DFT-PBEsol gives monoclinic MgPb2Se4Sn [P2/m] (+2.25% [010] uniaxial strain) an energy relative to the unstrained cell of 2.424 meV/atom and a uniaxial stress, positive in tension of 1.337 GPa.

MACE-MPA-0 (machine-learned potential) predicts that orthorhombic Ni5Ti [Cmmm] (-1% [001] uniaxial strain) has an energy relative to the unstrained cell of 0.506 meV/atom and a uniaxial stress, positive in tension of -1.388 GPa.

DFT-PBEsol gives monoclinic Mg4STe3 [Cm] (under biaxial strain of +1% in the (001) plane) an energy relative to the unstrained cell of 0.851 meV/atom and a mean in-plane stress, positive in tension of 0.448 GPa.

DFT (LDA) predicts that monoclinic Pb2ZrTiO6 (PZT 50/50) [Cm] (under biaxial strain of -3% in the (010) plane) has an energy relative to the unstrained cell of 19.46 meV/atom and a mean in-plane stress, positive in tension of -7.949 GPa.

r2SCAN+rVV10+SOC gives orthorhombic BaN8OSi6 [Imm2] (under biaxial strain of -1.2% in the (001) plane) an energy relative to the unstrained cell of 4.862 meV/atom and a mean in-plane stress, positive in tension of -5.541 GPa.

rVV10 gives monoclinic HfPt2Se8Sn [P2/m] (+1.2% [100] uniaxial strain) an energy relative to the unstrained cell of 0.896 meV/atom and a uniaxial stress, positive in tension of 0.945 GPa.

PET-OMat-S (machine-learned potential) predicts that SrPtCuZn [R3m] (+0.8% uniaxial strain along [1-100]) has an energy relative to the unstrained cell of 0.384 meV/atom and a uniaxial stress, positive in tension of 0.700 GPa.

Tersoff (force field) gives wurtzite beryllia [P6_3mc] (+1% [1-100] uniaxial strain) an energy relative to the unstrained cell of 1.010 meV/atom and a uniaxial stress, positive in tension of 4.392 GPa.